First-principles data

r²SCAN+rVV10 gives w-GaN:La with La at 16.7% of cation sites ((0001) film, -1% biaxial strain, one Ga40La8N48 SQS, single-domain) (remark: this method missed its lab check) a substrate-clamped piezoelectric constant d33,f in the out-of-plane direction of 2.61 pm/V.

LAK gives Li2La2Si3 [No. 63] (relaxed using the r2SCAN functional, a the shortest axis and b the longest) a G/A (ballistic) across (001) of 0.102 ×10¹⁵ S/m², a G/A (ballistic) across (100) of 0.0957 ×10¹⁵ S/m², a G/A (ballistic) across (010) of 0.0539 ×10¹⁵ S/m², a G/A (ballistic) across (110) of 0.0949 ×10¹⁵ S/m², a G/A (ballistic) across (101) of 0.0981 ×10¹⁵ S/m² and a G/A (ballistic) across (011) of 0.0981 ×10¹⁵ S/m².

r²SCAN+rVV10 predicts that LiF(100) (1.18 nm² cell) has an E_VBM − E_vac of the slab of -8.18 eV and a LUMO level of the slab relative to vacuum of -0.41 eV.

a collision-limit estimate on CCSD(T)//PBE0-D3(BJ) with Lindemann falloff predicts that the gas-phase reaction WCl6 → WCl5 + Cl (remark: not checked against measurements; spin-orbit coupling is treated only roughly) has a lg(k_upper / s⁻¹) at 300 °C, 100 Pa of N2 of -0.4.